Q: What does PET-MAD (a learned potential) give for C hopping along B(for Si⁰)-Si³⁺-O at a Si(001)/SiO2 interface, model A (entry 25: Si-Si 2.34 Å, Si-O-Si 140°)?
A: The ΔE of the hop is 4.68 eV and the diffusion barrier is 5.01 eV.

Q: What does PET-MAD (a learned potential) give for a Σ19(116) grain boundary in Cu with C in hole 1 and O in hole 2 and C for its roomy atom?
A: The segregation energy normalized by the number of defects is -1.06 eV, the interfacial energy of the grain boundary is -0.505 J/m2 and the excess volume Vex is 0.743 Å.

Q: What does PET-MAD (a learned potential, unrelaxed) give for the In impurity occupying Si site 1 in atomic plane 1 of an amorphous Ti0.62(Si,Ge)0.38 contact to Si0.5Ge0.5 (sample 3, neighbouring atoms: 3 Ti, 2 Ge and 1 Si)?
A: The segregation energy with respect to a bulk site is -0.256 eV.

Q: What does BEEF-vdW (Quantum ESPRESSO) give for O2 on a clean Zn monolayer on Ru(0001)?
A: The energy barrier for O2 dissociation is 0.00 eV, the O2 adsorption energy (dissociative) is -3.57 eV and the WF before O2 adsorption is 4.67 eV.